{"formula": "pyrochlore Mn₂In₂O₇", "xc": "r2SCAN+U", "magnetic moment [μB per atom]": 0.55}
{"formula": "orthorhombic BaCu₃Al₂", "sg": "No. 65", "case": "(100) surface plane", "xc": "r2SCAN", "remark": "perhaps lowered by a distortion", "E_surf [J/m2]": 0.73}
{"formula": "trigonal Pt₃Bi₄Te₂", "sg": "No. 157", "xc": "r2SCAN+D4", "magnetic moment [μB per atom]": 0.00}
{"formula": "hexagonal SmIr₃B₂", "sg": "No. 191", "case": "(112̄1) surface plane", "xc": "r2SCAN", "E_surf [J/m2]": 1.95}
{"formula": "hexagonal TbPdSn", "sg": "No. 189", "case": "(112̄1) surface plane", "xc": "r2SCAN", "r²SCAN adsorption energy E_ads of molecularly adsorbed H₂S [eV]": -0.71}
{"formula": "trigonal K₂PdC₂", "sg": "No. 164", "xc": "the study of doping limits (r2SCAN+rVV10, against HSE06's band edges)", "n-type pinning energy below the CBM [eV]": -0.89, "p-type doping limit above the VBM [eV]": 1.21, "larger of the n-type and p-type doping limits [eV]": 1.21}
{"formula": "Al48TiGe11O96", "sg": "C2/m", "xc": "r2SCAN", "mean atomic volume [Å3/atom]": 9.9}
{"formula": "RuO2", "sg": "Pa-3", "case": "(111) surface", "xc": "r2SCAN", "E_surf [J/m2]": 1.46}